DFT results

[ωB97M-V/C-PCM//B3LYP-D4] B-O bond-breaking reaction in wet etching of borosilicate glass (modeled as a BF₂-OSi(OH)₃ cluster) by aqueous HF, 3 additional explicit H₂O, etchant at 1 mol L⁻¹, associative reaction path (remark: this method missed its lab check; in ωB97M-V/SMD it lies below a neighboring minimum, so is no barrier from that side): first transition-state free energy with respect to infinitely separated reactants (boron–fluorine bond formation and hydrogen transfer, 25 °C) = 16.3 kJ mol⁻¹
[r2SCAN ΔSCF] indium gallium zinc oxide (P2/m), oxygen–magnesium complex (Oᵢ–Mg_{Zn}), Ga and Zn ordered in rows, charge +2, atom: O with 2 O at 1.46 to 1.51 Å, 1 In at 2.29 Å and 1 Mg at 2.39 Å, part of the defect (remark: such values missed their lab check; less sure, as charge may have moved towards the hole): O 1s XPS chemical shift vs. the mean of all oxygen sites in the defect-free crystal = 5.07 eV, final-state contribution to the O 1s core-level shift relative to the average over O sites in the perfect crystal = -0.41 eV
[HSE06 ΔSCF on r2SCAN+rVV10 geometries] amorphous SiO2 with 4.1 OH per nm², B atom (in BCl; bonded to Cl, and to 2 O of the surface) of the adsorbed product of the step O-H* + O-BCl2* → (O)2BCl* + HCl (earlier: BCl3 binds at O-H and loses Cl as HCl), coverage 0.69 per nm² (remark: its lab check passed, but had no case like this; one small patch, and a learned potential made the glass; the surface is metastable, as it has a lower form; the product may have lower forms): B 1s XPS binding energy referred to the vacuum level of the surface before adsorption and calibrated to a single measured peak = 199.11 eV
[PBE0-D3(BJ)/SMD//B3LYP-D4 with 12 explicit outer waters] the aqueous equilibrium [Hf(OH)6]²⁻ + H4SiO4 ⇌ [Hf(H3SiO4)(OH)5]²⁻ + H2O, ligand, in any protonation state: silicate (remark: not checked against measurements, and ωB97M-V/SMD's mean absolute error on binding constants is 1.8 log units; a structure keeps a stray imaginary mode): decimal logarithm of the equilibrium constant K at 25 °C = 5.4
[HSE06 + one-dimensional multiphonon theory] beta-Ga2O3 (C2/m), N on O's site, on the O site with 4 Ga neighbours at a mean 2.01 Å, net spin 1 μB at charge 0 and 0 μB at charge -1, in a metastable form at charge 0 (remark: such values missed their lab check badly, and real capture can be far faster): electron capture cross section by direct multiphonon emission at 300 K for the defect in charge state 0 = 1.9e-17 cm², electron capture cross section by direct multiphonon emission at 150 K for the defect in charge state 0 = 7.5e-18 cm², electron capture cross section by direct multiphonon emission at 450 K for the defect in charge state 0 = 3.9e-17 cm², electron capture coefficient Cn at 300 K by direct multiphonon capture, initial charge state 0 = 4.3e-10 cm³/s, thermal activation energy of σn near 300 K, electron capture at q = 0 = 0.05 eV
[PBEsol] hexagonal close-packed elemental ruthenium, Fᵢ diffusion, path: the lowest for long-range travel along one line (remark: this method missed its lab check): lowest principal component of the activation elastic dipole tensor, transition state minus the orientation average of the ground state (positive if the crystal expands) = -19.9 eV, middle eigenvalue of ΔP = P_saddle − ⟨P_ground state⟩, with ⟨ ⟩ the average over orientations (positive for lattice expansion) = 8.5 eV, largest principal value of the saddle-point elastic dipole tensor relative to the orientationally averaged ground-state dipole tensor (positive for lattice expansion) = 8.5 eV
[rev-vdW-DF2 with spin-orbit coupling] a bilayer of α-In2Se3 (fourfold side down) on α-In2Se3 (fourfold side up) in AcBbA BaAcB stacking, sites lettered from the bottom, anions in capitals (remark: not checked against measurements): VBM at Γ relative to the vacuum level above = -6.424 eV, layer-resolved VBM weight (layer 1, numbered bottom to top) = 50 %, layer-resolved VBM weight (layer 2, numbered bottom to top) = 50 %, E_CBM at Γ w.r.t. the vacuum above the top surface = -5.989 eV, layer 1 character of the conduction-band minimum (bottom layer = 1) = 50 %, layer 2 character of the conduction-band minimum (bottom layer = 1) = 50 %
[scalar-relativistic LDA] neutral S atom interacting with a neutral Cd atom in vacuum, lowest state found, referenced to the free atoms (remark: not checked against measurements): interaction potential at an internuclear distance of 0.6 Å = 812.1 eV, interaction potential at an internuclear distance of 0.7 Å = 493.1 eV, interaction potential at an internuclear distance of 0.8 Å = 292.9 eV, interaction potential at an internuclear distance of 0.9 Å = 176.1 eV, interaction potential at an internuclear distance of 1 Å = 108.7 eV, interaction potential at an internuclear distance of 1.1 Å = 68.76 eV
[r2SCAN+rVV10 on rev-vdW-DF2 geometries] clean anatase TiO₂(101) surface, ordered monolayer of the phosphonic acid C11H25O4P (R-PO(OH)2 → RPO3H* + H*, R = 11-hydroxyundecyl, H* on a surface anion), surface density 3.45 molecules per nm², 2 in each cell (remark: this kind of calculation missed its lab check; such changes were mostly too negative): ΔWF upon coating (vacuum-level offset, band bending not included) = -1.63 eV
[HSE06 ΔSCF on r2SCAN+rVV10 geometries] (1̄11)-oriented monoclinic HfO₂ after surface hydroxylation (2.3 × 10¹⁴ terminal and 2.3 × 10¹⁴ bridging OH groups/cm²), C atom (bonded to H, 2 C and Mg, and to Hf of the surface) of intact adsorbed MgCp2, coverage = 0.76/nm2 (remark: its lab check passed, but had no case like this; partly dissociated, with a bond stretched by over 18%): C 1s XPS binding energy referred to the vacuum level of the surface before adsorption and calibrated to a single measured peak = 288.51 eV
[r2SCAN+rVV10] hydroxyl-terminated α-Al₂O₃(0001) at a bridging OH coverage of 15.3 nm⁻², C atom (in C5H5Mg; bonded to H, 2 C and Mg; one of 5 alike) of the adsorbed product of the step O-H* + MgCp2 → O-Mg(C5H5)* + CpH, coverage = 0.73/nm2 (remark: the product may have lower forms): internuclear distance of the carbon-hydrogen bond = 1.08 Å, bonded C–C distance = 1.41 Å, internuclear distance of the carbon-magnesium bond = 2.45 Å, perpendicular height above the outermost heavy atom of the adsorbate-free substrate = 3.2 Å
[optB88-vdW//rev-vdW-DF2] reaction Mo(N(CH3)2)4* + H* → Mo(N(CH3)2)3* + HN(CH3)2* on Si-terminated tetragonal MoSi2(112) (remark: this method puts whole depositions too far uphill): reaction energy with each species adsorbed separately = -3.23 eV
[ωB97M-V/SMD//B3LYP-D4] the first transition state in the aqueous cleavage of the Si-O bond of Si(CH2Cl)(OH)2-OSiH3 (a cluster model of a low-k film or a silane's monolayer) by F⁻, 3 further explicit waters, etchant at 1 mol/L, associative path; at this point: Si-F forms: Wiberg bond index of the Si–O bond to the leaving group = 0.64, net atomic charge of the silicon centre from intrinsic atomic orbitals = 1.80 e, IAO charge q(O) of the leaving atom = -1.03 e, Wiberg bond index of the forming Si–F bond = 0.21
[r2SCAN with HSE06 band edges] Zn2SnO4 (P4122), interstitial Cl (remark: a lower state may be missing; the host's gap may be too narrow): (+/−) charge transition level above the VBM = 2.72 eV, (+/−) charge transition level below the CBM = 0.55 eV
[HSE06] diamond cubic elemental silicon, substitutional beryllium impurity (Be_{Si}), q = -2: direction-independent on-site spring constant k of beryllium = 10.1 eV/Å²
[optB88-vdW//rev-vdW-DF2] cyclo[C(CH)CHCHCHCH]* on Ir(111) (remark: the same calculation in rev-vdW-DF2 missed its lab check): formation energy with CH₄(g) and H₂(g) as reference states = 5.41 eV